Simulation summary

## RuPt2AgAl2 (P-4m2)
r²SCAN+SOC results
E_form: -0.23 eV/atom

## Mg2Hg3SeTe4 (R3m)
DFT (r2SCAN) results
remark: doubtful: the gap is so narrow that the bands may be crossed or inverted
computed E_g (direct): 0.033 eV

## InGa2N3 (Imm2), at 2.5 GPa
TM results
mean atomic volume: 12.5 Å3/atom

## YZrPb (P4/nmm)
WC results
computed band gap: 0.00 eV

## ZrSi2C3 (Imm2)
PET-OMat-S (machine-learned potential) results
mean atomic volume: 12.3 Å3/atom

## Ca2Al7GaO14 (P1)
DFT (LDA) results
electron effective mass m*: 0.42 m_e

## MoTa3Nb2C3 (P3m1)
DFT (r2SCAN) results
room-temperature resistivity: 19.2 μΩ-cm

## Ga5Sc3N8 (P3m1)
PET-OMAD-S (machine-learned potential) results
mean atomic volume: 12.4 Å3/atom

## Tl2Ga2Se3Te (R3m)
r²SCAN+D3(BJ) results
lowest zone-centre optic mode frequency (negative when imaginary): 16.73 cm-1

## ScCuIn (F-43m)
hybrid DFT (HSE06) results
bulk modulus B: 78 GPa

## HfTiMoPd (F-43m)
r²SCAN+rVV10 results
mean atomic volume: 16.5 Å3/atom

## InAl6Sb3As4 (C2/m), at 8 GPa
DFT (r2SCAN) results
mean atomic volume: 19.3 Å3/atom

## InGa4AlAs6 (P3m1)
PET-MAD-S 1.6 (machine-learned potential) results
Hill shear modulus: 36.78 GPa
polycrystalline Young's modulus (Hill): 92.29 GPa
c11: 115.5 GPa
c12: 41.94 GPa
c13: 27.77 GPa
c33: 138.8 GPa

## LaNiCu2 (R-3m)
DFT (LDA) results
computed band gap: 0.00 eV

## LiScTe2 (R-3m)
DFT (r2SCAN) results
electron effective mass m*: 0.53 m_e

## HgZn2SSe2 (Cm)
HSEsol results
computed E_g (direct): 1.316 eV

## Mg2Zr2Li (I4/mmm)
PET-OMat-S (machine-learned potential) results
remark: doubtful: it relaxed to a cell whose proportions differ from the given one's by over 8%
bulk modulus B: 54 GPa

## BaCO3 (R32), on the lattice of SrCO3
DD-PBE0 results
computed band gap: 8.15 eV

## PbSnSeTe (R3m)
PET-OMAD-S (machine-learned potential) results
bulk modulus B: 45 GPa

## Li2MgI4 (C2/m)
hybrid DFT (HSE06) results
mean atomic volume: 33.7 Å3/atom

## PdIn2 (I4/mcm), -0.8% biaxial strain in the (100) plane
hybrid DFT (HSE06) results
mean atomic volume: 20.6 Å3/atom

## GeSi7C2 (R3m), at 6 GPa
MACE-MPA-0 (machine-learned potential) results
mean atomic volume: 15.5 Å3/atom

## Mg2Cd3SeS4 (Cm)
DFT (r2SCAN) results
mean atomic volume: 24.9 Å3/atom

## CdZnIn4O8 (R3m), +0.8% biaxial strain in the (0001) plane
DFT (r2SCAN) results
computed band gap: 0.95 eV

## Ti2HfCN2 (Imm2)
DFT (r2SCAN) results
e-ph coupling constant: 0.549
electron mean free path (EMFP) at room temperature: 5.198 nm

## ScAgOSe (P4/nmm)
MACE-MPA-0 (machine-learned potential) results
mean atomic volume: 17.0 Å3/atom

## ScZr4Mg (Cmmm)
HSE12s results
computed band gap: 0.00 eV

## Sr3La4O9 (R3)
DFT-PBEsol results
E_form: -3.11 eV/atom

## NiAlGe (F-43m), at 16 GPa
DFT-PBEsol results
lowest zone-centre optic mode frequency (negative when imaginary): 258.7 cm-1

## Sr2LaNbO6 (R-3)
SevenNet-l3i5 (machine-learned potential) results
E_form: -2.98 eV/atom

## Pt2CoNi (C2/m)
DFT (LDA) results
net magnetization: 0.77 μB/atom

## HgZnSe2 (P-4m2)
N12-SX results
computed E_g (direct): 0.853 eV